Simulation summary

With DFT-r2SCAN, we obtain for Ba₃Ga₂Pb₂ in Immm an intensity reflection coefficient at 450 nm of 44 %, an intensity reflection coefficient at 550 nm of 50 %, an intensity reflection coefficient at 633 nm of 49 % and an intensity reflection coefficient at 650 nm of 48 %. With DFT-r2SCAN, we obtain for Pd₃PtIn₄ in R3 an intensity reflection coefficient at 450 nm of 52 %, an intensity reflection coefficient at 550 nm of 59 %, an intensity reflection coefficient at 633 nm of 62 % and an intensity reflection coefficient at 650 nm of 62 %.